Computed values

With DFT-PBEsol, we obtain for tetragonal Li2KPS4 [I-42m, tetragonal] a Debye temperature (elastic) of 342.7 K.
With SevenNet-l3i5+D3(BJ) (machine-learned potential), we obtain for TiP2O6F2 [P-3m1] (-0.75% biaxial strain in the (0001) plane) a mean atomic volume of 13.0 Å3/atom.